First-principles data

Compound & Symmetry & Functional & Remark & ΔEf [eV/atom] \\
\hline
monoclinic Fe8Co2Si & C2/m, #12 & HSE06 & doubtful: it includes the strain energy of another functional's geometry & -0.17 \\
orthorhombic CrFePd3Pt3 & Amm2, #38 & PBEsol & - & -0.14 \\
monoclinic Na2LaYTe2S2 & P2/m, #10 & vdW-DF2 & - & -1.71 \\
monoclinic Bi2Sb4SeTe8 & C2/m, #12 & r2SCAN+D4 & doubtful: it includes the strain energy of another functional's geometry & -0.20 \\
La2SnO5 & Pbam & SevenNet-0 (machine-learned potential) & - & -2.80 \\
rhombohedral CdHg3S2Te2 & R3m, #160 & HSE06 & doubtful: it includes the strain energy of another functional's geometry & -0.30 \\
monoclinic In3GaTeSe2S & Pm, #6 & r²SCAN & doubtful: it includes the strain energy of another functional's geometry & -0.63 \\
trigonal NbW4CN4 & P3m1, #156 & PBEsol & - & -0.44 \\
ZrCr6Ge6 & P6/mmm & HSE06 & doubtful: it includes the strain energy of another functional's geometry & 0.24 \\
NbVInC & P-3m1 & OFR2 & doubtful: it includes the strain energy of another functional's geometry & -0.48 \\
tetragonal ordered RuGe0.25Si0.75 & P4/mmm, #123 & SG4 & doubtful: it includes the strain energy of another functional's geometry & -0.67 \\
rhombohedral V4Mo3 & R-3m, #166 & r²SCAN & - & -0.12 \\
Sn2Si7C3 & Cm & r²SCAN & - & 0.42 \\
Ba2CuSi3 & Fmmm & MS1 & doubtful: it includes the strain energy of another functional's geometry & -0.37 \\
monoclinic Cs3Au2I & C2/c, #15 & LDA & doubtful: it includes the strain energy of another functional's geometry & -0.62 \\
tetragonal ScPd4Au3 & I4/mmm, #139 & SevenNet-0 (machine-learned potential) & - & -0.50 \\
B5N3As2 & Cm & MACE-MPA-0 (machine-learned potential) & doubtful: it relaxed to a cell whose proportions differ from the given one's by over 8% & -0.20 \\
tetragonal Sn2Si5C & I-4, #82 & PBEsol & - & 0.18 \\
monoclinic Mg2ZrAgAuGa2 & P2/m, #10 & LDA & doubtful: it includes the strain energy of another functional's geometry & -0.40 \\
CsRb3Ba4As2Sb2 & I4mm & r²SCAN & - & -0.93 \\
orthorhombic NaO3 & Imm2, #44 & PBEsol & - & -0.60 \\
hexagonal Zr4GaC2P & P-6m2, #187 & PBEsol & - & -0.98 \\
In2GaAlTe4 & C2 & HSE06 & doubtful: it includes the strain energy of another functional's geometry & -0.36 \\
RhCu8 & I4/mmm & HSE06 & - & 0.00 \\
Li3Ag6Au2 & C2/m & PBEsol & - & -0.22 \\
monoclinic Ga2AlP3 & C2, #5 & r2SCAN+D4 & doubtful: it includes the strain energy of another functional's geometry & -0.59 \\
tetragonal ordered Mg0.5Zn0.5La & P4/mmm, #123 & MACE-MPA-0 (machine-learned potential) & - & -0.22 \\
monoclinic ordered Mo0.75W0.25Pt2 & C2/m, #12 & PBEsol & - & -0.40 \\
RbTl3Ta2S2Br10 & Pmm2 & TPSS & doubtful: it includes the strain energy of another functional's geometry & -1.04 \\
trigonal Sr3Al3Si2NbO14 & P321, #150 & MS-B86bl & - & -2.94 \\
rhombohedral In2Ga3AsSb4 & R3m, #160 & PET-MAD-S 1.6 (machine-learned potential) & - & -0.25 \\
trigonal Cs2PbF6 & P-3m1, #164 & LDA & doubtful: it includes the strain energy of another functional's geometry & -2.60 \\